Calculated properties

Q: What does vdW-DF3-opt2 give for cubic BaMgNa$_2$ (space group Fm-3m) (lattice parameters set to BaCa$_2$Mg values)?
A: The density of states N(E) averaged over approximately E$_F$ ± 0.2 eV is 0.959 states/eV per atom and the Fermi-surface average of v$_F$ is 3.532 10⁵ m/s.

Task: estimate the PET-MAD-S 1.6 (machine-learned potential) result for InAlSe3 (space group Cc).
Answer: shear modulus (VRH average) 17.66 GPa, Hill-averaged Young's modulus 43.63 GPa, isotropic Poisson ratio (VRH) 0.235, polycrystalline longitudinal sound velocity 3.353 km/s, shear sound speed (polycrystalline) 1.972 km/s and θ$_D$^el 215.1 K

Task: estimate the r2SCAN meta-GGA result for orthorhombic ordered Zn$_{0.75}$Cd$_{0.25}$S (space group Amm2).
Answer: wavenumber of the lowest-lying optical phonon at the Brillouin zone centre (negative if imaginary) 24.98 cm-1

Q: What does DFT (PBEsol) give for tetragonal CsP$_3$Zn$_4$ (space group P4/mmm) (remark: without LO-TO splitting)?
A: The ω$_{max}$(Γ) is 315 cm-1.